Calculated properties

| Formula | Space group | Case | Functional | Remark | Result |
|---|---|---|---|---|---|
| hafnon (HfSiO₄) | - | fluorine incorporated on the oxygen sublattice paired with an oxygen vacancy (F_O–V_O), most stable configuration of each charge state | DD-r²SCAN | its two charges lie on unlike sites or axes; not checked against measurements | transition level above valence band (+1/-1) 6.52 eV; pressure coefficient of the transition level's height above the valence band (+1/-1) 7 meV/GPa; pressure coefficient of the transition level's depth below the conduction band (+1/-1) 17 meV/GPa |
| α-GeSe | - | oxygen incorporated on the selenium sublattice (O_Se) | DD-RSH-CAM | a charge may not be stable | transition level above valence band (0/-2) 1.28 eV; transition level below conduction band (0/-2) 0.02 eV |
| substitutional S on the Se site in freestanding InSe monolayer | - | - | HSE06 | the defect holds the carrier little better than the perfect sheet does; such values missed their lab check | transition level above valence band (+2/+1) -0.63 eV; transition level below conduction band (+2/+1) 2.90 eV; transition level relative to the vacuum level (+2/+1) -7.07 eV; transition level above valence band (+1/0) -0.24 eV; transition level below conduction band (+1/0) 2.51 eV; transition level relative to the vacuum level (+1/0) -6.67 eV |
| α-Ga₂O₃ | R3̄c | magnesium interstitial (Mgᵢ) | HSE06 + a hydrogenic model with r²SCAN's band mass | a lower state may be missing; the host's gap may be too narrow; this method missed its lab check | transition level above valence band (+2/+1) 4.57 eV; transition level below conduction band (+2/+1) 0.07 eV; transition level above valence band (+1/0) 4.62 eV; transition level below conduction band (+1/0) 0.02 eV |
| Si | - | substitutional boron paired with substitutional indium (B_Si–In_Si), most stable configuration of each charge state | r2SCAN | the spin is unsure | transition level above valence band (0/-1) 0.10 eV; pressure coefficient of the transition level's height above the valence band (0/-1) -5 meV/GPa; pressure coefficient of the transition level's depth below the conduction band (0/-1) -12 meV/GPa |
| 2H-WS2 | P63/mmc | interstitial Ta | HSE06 | a lower state may be missing; spin-orbit coupling matters here, and is left out; less sure for a partly filled d or f shell; a charge may not be stable; this method missed its lab check | transition level above valence band (0/-1) 1.52 eV; transition level below conduction band (0/-1) 0.07 eV |
| Os substitutional at the Mo site of freestanding single-layer 2H-MoSe₂ | - | - | dielectric-dependent range-separated hybrid r²SCAN | such values missed their lab check | transition level above valence band (0/-1) 2.13 eV; transition level below conduction band (0/-1) 0.30 eV; transition level relative to the vacuum level (0/-1) -3.85 eV |
| B-site Mg substitutional in a freestanding hexagonal BN sheet | - | - | HSE06 | a charge is only barely stable; such values missed their lab check | transition level above valence band (+1/0) 0.00 eV; transition level relative to the vacuum level (+1/0) -6.57 eV |
| zinc-blende BP | F-43m | interstitial Mo | DD-RSH-CAM | a lower state may be missing; less sure for a partly filled d or f shell; this method missed its lab check | transition level above valence band (+1/0) 0.71 eV; transition level below conduction band (+1/0) 1.24 eV |
| added Mg atom in a-SiN:H (H content 20 at.%) | - | averaged over cells with only the lowest-energy site of each counted | r²SCAN+rVV10 on r²SCAN geometries | not checked against measurements; the glass is a bond-switching model; the guest binds to a flaw of the glass in some cells; a charge between them is left out, as it didn't stay on the guest | transition level above valence band (+2/0) 1.54 eV |
| β-SiC | - | zinc incorporated on the carbon sublattice (Zn_C) | r²SCAN with HSE06 band edges | an unsure finite-size correction; a charge may not be stable | transition level above valence band (+4/+3) 0.40 eV; transition level below conduction band (+4/+3) 1.82 eV; transition level above valence band (+3/+2) 0.60 eV; transition level below conduction band (+3/+2) 1.63 eV |
| AlN | - | silicon incorporated on the nitrogen sublattice (Si_N), most stable configuration of each charge state | HSE06 | not checked against measurements | transition level above valence band (0/-1) 2.91 eV; pressure coefficient of the transition level's height above the valence band (0/-1) 11 meV/GPa; pressure coefficient of the transition level's depth below the conduction band (0/-1) 33 meV/GPa |
| bixbyite In₂O₃ | - | indium vacancy (V_In), on In bonded to 6 O at 2.19 Å on average, magnetization 2 μB per cell at charge +1 and 1 μB per cell at charge 0 | DD-r²SCAN | the same atoms are lower as another defect | transition level above valence band (+1/0) 1.41 eV; transition level below conduction band (+1/0) 2.11 eV |
| β-Si₃N₄ | - | iridium interstitial (Irᵢ), M_tot = 0 μ_B at q = -1, M_tot = 1 μ_B at q = -2 | HISS | one charge is never the lowest (negative U); this method missed its lab check | transition level above valence band (-1/-2) 5.73 eV; transition level below conduction band (-1/-2) 0.89 eV |
| monolayer phosphorene (free-standing) containing Se_P | - | - | HSE06 | a charge is only barely stable; such values missed their lab check | transition level above valence band (0/-1) 1.55 eV; transition level below conduction band (0/-1) 0.04 eV; transition level relative to the vacuum level (0/-1) -3.91 eV |
| rhombohedral YOF | R3̄m | phosphorus incorporated on the yttrium sublattice (P_Y) | r²SCAN with HSE06 band edges | the host's gap may be too narrow | transition level above valence band (+2/0) 4.06 eV; transition level below conduction band (+2/0) 2.58 eV |
| monoclinic ZrO₂ | - | mercury incorporated on the zirconium sublattice (Hg_Zr), net magnetization 0 μB (q = 0), 1 μB (q = -1), metastable geometry for q = -1 | r2SCAN | one charge is never the lowest (negative U); this method missed its lab check | transition level above valence band (0/-1) 0.35 eV; transition level below conduction band (0/-1) 3.80 eV |
| InP | - | chlorine incorporated on the phosphorus sublattice (Cl_P) | DD-RSH-CAM | - | transition level above valence band (+2/0) 1.35 eV; transition level below conduction band (+2/0) 0.10 eV |
| rutile TiO2 | P42/mnm | Ru on Ti's site | HSE06 | less sure for a partly filled d or f shell; a charge may not be stable; the host's gap is unsure | transition level above valence band (+4/+3) 0.17 eV; transition level below conduction band (+4/+3) 3.24 eV; transition level above valence band (+3/+2) 0.48 eV; transition level below conduction band (+3/+2) 2.93 eV; transition level above valence band (+2/+1) 0.58 eV; transition level below conduction band (+2/+1) 2.83 eV |
| MgO | Fm-3m | Pb on Mg's site | r²SCAN with HSE06 band edges | spin-orbit coupling matters here, and is left out; an unsure finite-size correction; the host's gap may be too narrow | transition level above valence band (+2/+1) 2.83 eV; transition level below conduction band (+2/+1) 3.71 eV |
| YAG (Y₃Al₅O₁₂) | Ia3̄d | magnesium incorporated on the yttrium sublattice (Mg_Y) | DD-RSH-CAM | the carriers may be the host's own; a charge may not be stable; the host's gap may be too wide; this method missed its lab check | transition level above valence band (+1/0) 1.86 eV; transition level below conduction band (+1/0) 6.22 eV |
| sinoite (Si₂ON₂) | - | niobium incorporated on the silicon sublattice (Nb_Si) | HSE06 | less sure for a partly filled d or f shell; the host's gap may be too narrow; this method missed its lab check | transition level above valence band (+1/0) 3.14 eV; transition level below conduction band (+1/0) 3.46 eV; transition level above valence band (0/-1) 4.69 eV; transition level below conduction band (0/-1) 1.91 eV; transition level above valence band (-1/-2) 5.67 eV; transition level below conduction band (-1/-2) 0.92 eV |
| AlSb | - | boron incorporated on the antimony sublattice (B_Sb) | DD-RSH-CAM + a hydrogenic model with r²SCAN's band mass | spin-orbit coupling matters here, and is left out | transition level above valence band (0/-1) 0.06 eV; transition level below conduction band (0/-1) 1.74 eV; transition level above valence band (-1/-2) 0.22 eV; transition level below conduction band (-1/-2) 1.57 eV |
| monoclinic HfO₂ | - | palladium interstitial (Pdᵢ) | r²SCAN with HSE06 band edges | a lower state may be missing; less sure for a partly filled d or f shell; the host's gap may be too narrow | transition level above valence band (0/-2) 4.85 eV; transition level below conduction band (0/-2) 0.84 eV |